- Na4CdAs2 (space group R-3m, No. 166): PBEsol enthalpy of formation -0.35 eV per atom
- Sr4ZnSi3 (space group Pmm2, No. 25): MACE-MPA-0 (machine-learned potential) B_0 40 GPa
- Pt2ZrTeSe5 (space group Cm, No. 8): HSEsol mean atomic volume 24.4 A^3/atom
- Be2SbN3 (space group Cmc2_1, No. 36): PBEsol theoretical VBM–CBM gap 1.81 eV
- Ca3In2O6 (space group I4/mmm, No. 139): PBEsol electron effective mass 0.29 mₑ
- Cu2InMnSe4 (space group I-42m, No. 121): PBEsol net magnetization 0.50 Bohr magnetons per atom
- Na2LaRuO6 (space group Fm-3m, No. 225): r2SCAN mean atomic volume 14.9 A^3/atom
- Mg2LaBiO6 (space group R3, No. 146), R3-ordered, unlike-pair fraction 100%: PBEsol mean atomic volume 12.6 A^3/atom